When a V_Pr center in NaPrO₂ [I4₁/amd] (under the most favorable growth conditions for the defect) is calculated with r²SCAN with HSE06 band edges, the formation energy with the Fermi level at midgap is 1.74 eV. We ran r2SCAN on a (100) slab of CoP₂ [P2₁/c] (top layer P, then Co) and found that its mean of the two principal surface stresses (tension positive) is -0.6 N/m. We ran r²SCAN with HSE06 band edges on Fe on Cu's site in Cu2CdGeSe3S [Cm] (in the growth that favours it most) and found that its formation energy with the Fermi level at midgap is 0.49 eV. When Tm on Hg's site in HgZn2Se3 [Cc] is calculated with HSE06 (remark: 4f levels left out), the (0/+) level relative to the valence band maximum is 1.44 eV and the (0/+) level's depth below the conduction band minimum is 0.00 eV. When a N_Te center in MgCd₂ZnTe₄ [I4̄] (under the most favorable growth conditions for the defect) is calculated with r²SCAN+rVV10 with HSE06 band edges, the formation energy with the Fermi level at midgap is 2.16 eV. When a (101̄) slab of double perovskite Ca₂MgWO₆ (top layer O, then O) is calculated with r2SCAN, the calculated band gap energy at the crystal face is 3.24 eV. We ran r²SCAN with HSE06 band edges on a Be_Al center in kappa-Al₂O₃ (Wyckoff site 4a, x = 0.18, y = 0.35, z = 0.2) (remark: further charges may be stable) and found that its PL band width W(300 K) for electron capture by the 0 state is 0.82 eV. When a (100) slab of Hg₂P₃Cl [C2/c] (top layer Hg, then P, from the bulk band edges) is calculated with r2SCAN, the IP is 5.6 eV. We ran DD-RSH-CAM on Al on B's site in CaAlO(BO3) [Ccc2] (remark: further charges may be stable) and found that its (0/2+) level relative to the valence band maximum is 2.41 eV, its (0/2+) level's depth below the conduction band minimum is 6.82 eV, its (-/0) level relative to the valence band maximum is 8.33 eV, its (-/0) level's depth below the conduction band minimum is 0.91 eV, its (2-/-) level relative to the valence band maximum is 8.77 eV and its (2-/-) level's depth below the conduction band minimum is 0.47 eV. When a (100) slab of half-Heusler DyNiBi (top layer a half layer of Ni, then DyBi, from the bulk band edges) is calculated with HSE06 (remark: 4f levels left out), the CBM depth below vacuum is 3.3 eV. We ran HSE06 on Cd on As's site in CaAl2Si2-type BaCd2As2 [P-3m1] (remark: further charges may be stable) and found that its (2+/3+) level relative to the valence band maximum is 0.10 eV, its (2+/3+) level's depth below the conduction band minimum is 0.88 eV, its (+/2+) level relative to the valence band maximum is 0.33 eV, its (+/2+) level's depth below the conduction band minimum is 0.65 eV, its (0/+) level relative to the valence band maximum is 0.52 eV and its (0/+) level's depth below the conduction band minimum is 0.46 eV. We ran r2SCAN on a (110) slab of Zn₂BeO₃ [Imm2] (top layer a half layer of O, then Zn) and found that its surface energy per unit area is 1.5 J m⁻².